r2SCAN meta-GGA predicts that ZnAuF5 (P-1) has a cell volume per atom of 13.9 Å3/atom.

r2SCAN meta-GGA gives orthorhombic ordered Mg$_{0.75}$Cd$_{0.25}$Se (Pmn2$_{1}$, #31) an E$_{f}$ of -1.29 eV per atom.

r2SCAN meta-GGA gives the (101) surface of HfWSi (Pnma) a work function φ of 3.84 eV.

r2SCAN meta-GGA predicts that ZnIn2SnO6 (R3) has a mass density of 7.03 g/cm³, an energy relative to the most stable decomposition products of 41 meV atom⁻¹ and a crystal binding energy relative to isolated atoms of 4.43 eV per atom.

r2SCAN+U gives Mn5O8 (C2/m) an incompressibility of 157 GPa.

r2SCAN+U gives triclinic Co$_{2}$As$_{2}$O$_{5}$ (P$\bar{1}$, #2) a shear modulus of 28 GPa and a Young's modulus E of 69 GPa.

r2SCAN+U predicts that orthorhombic LaMoO$_{3}$ (Pnma, #62) has a calculated smallest direct gap of 3.00 eV.

r2SCANh predicts that monoclinic Li$_{3}$Zn$_{2}$SbO$_{6}$ (C2/m, #12) has a magnetization M of 0.00 μB per atom.